Calculated properties

N on O's site in amorphous InGaZnO4, at an O site originally bonded to Zn at 1.91 Å, In at 2.09 Å, In at 2.18 Å, In at 2.27 Å
functional: HSE06 (relaxed in HSE06)
remark: a learned potential made the glass; not checked against measurements, and a related check on crystals missed; the RPA puts such levels lower in energy; one site in one model
(−1/+1) thermodynamic transition level below the conduction band edge: 1.51 eV